First-principles data

Crystal & Space group & Case & Method & Remark & Result \\
\hline
CoPd₂Sb₈ & #2 & - & LDA (VWN) & - & density of states N(E) averaged over approximately EF ± 0.4 eV 0.437 states/eV per atom \\
Sc₄RhCo₃ & #123 & - & HSE06 & - & density of states N(E) averaged over approximately EF ± 0.2 eV 0.164 states/eV per atom \\
Mn₃Pt₇ & #12 & -2% uniaxial strain along [010] & PBEsol+DMFT & - & largest local d moment surviving at long times in the paramagnet 3.940 μB; maximum short-time (τ = 0) d-shell moment 4.043 μB \\
GaAl2As3 & P3m1 & +3.6% biaxial strain in the (0001) plane, other dimensions held & r2SCAN & doubtful: two programs disagree under PBEsol & E(ε) − E(0) 31.85 meV per atom \\
C₂H₆Zn & #14 & - & LDA & doubtful & directionally averaged hole effective mass (harmonic mean) 2.410 mₑ \\
rhombohedral BiFeO₃ & - & +2.25% shear strain between [1-100] and [0001] & PET-OMat-S+D3(BJ) (machine-learned potential) & - & E(ε) − E(0) 1.023 meV per atom; tangential stress 1.141 GPa \\
Pd₃S & #63 & -3% uniaxial strain along [100] & PBEsol & - & density of states N(E) averaged over approximately EF ± 0.2 eV 0.362 states/eV per atom; E(ε) − E(0) 6.568 meV per atom; uniaxial tensile stress (negative in compression) -4.976 GPa \\
CdGaAlSe3Te & P1 & - & PBEsol & - & cell volume per atom 27.0 Å3/atom \\
SrMoW5S8 & P1 & - & r2SCAN & - & a-axis lattice constant 6.563 angstrom; b-axis lattice constant 6.635 angstrom; cell length c 6.678 angstrom; D_calc 7.765 g/cm^3; mean nearest-neighbor separation 2.451 angstrom; minimum distance from Sr to its nearest neighbors 2.851 angstrom \\
Au₂Cu₃ & #139 & - & PBEsol & - & density of states N(E) averaged over approximately EF ± 0.2 eV 0.291 states/eV per atom \\
Au₂CoSn & #216 & - & rev-vdW-DF2 & - & theoretical band gap 0.00 eV \\
La₃Au₂ & #139 & - & SevenNet-l3i5 (machine-learned potential) & doubtful: it relaxed to a cell whose proportions differ from the given one's by over 8% & B0 45 GPa \\
USn₂ & #65 & - & HSE06 & doubtful: it includes the strain energy of another functional's geometry & formation energy -0.45 eV atom⁻¹ \\
NaZr₃O₆ & #8 & - & PBEsol & - & density of states N(E) averaged over approximately EF ± 0.2 eV 0.332 states/eV per atom \\
Fe₇Pt₃PdNi₃ & #99 & - & r2SCAN & without LO-TO splitting & highest phonon wavenumber at q = 0 (without LO–TO splitting) 279 1/cm \\
Lu₃NiGa₂In₃ & #189 & - & PET-OMat-S (machine-learned potential) & - & shear modulus (VRH average) 49.78 GPa; Hill-averaged Young's modulus 123.0 GPa; C11 140.5 GPa; C12 42.21 GPa; C13 56.53 GPa; C33 107.6 GPa \\
Sc₃Ni₄Zn₂ & #12 & - & PET-OMat-S (machine-learned potential) & - & shear modulus (VRH average) 38.01 GPa; Hill-averaged Young's modulus 101.7 GPa; Poisson's ratio (Voigt–Reuss–Hill average) 0.338; speed of sound (longitudinal, polycrystalline) 5.025 km s⁻¹; polycrystalline transverse sound velocity 2.485 km s⁻¹; θD from elastic constants 336.7 K \\
Cu₂InGaO₄ & #187 & - & BEEF-vdW & - & average electron effective mass 0.43 mₑ \\
SrCaBi₄O₈ & #8 & - & TASK & - & average electron effective mass 0.47 mₑ \\
BaGaBO4 & Pnma & - & revTPSS & - & theoretical band gap 3.86 eV \\
ordered Ge₀.₅Si₀.₅C & #25 & - & TPSS & - & cell volume per atom 11.8 Å3/atom \\
NaAu₃ZrTe₄ & #111 & -3.6% biaxial strain in the (100) plane & PBEsol & - & average electron effective mass 0.35 mₑ \\
CaPb₂Te₃ & #139 & - & optB88-vdW & doubtful & directionally averaged hole effective mass (harmonic mean) 0.242 mₑ \\
Sr₂MnMoO₆ & #87 & - & PBEsol & doubtful & formation energy -2.51 eV atom⁻¹ \\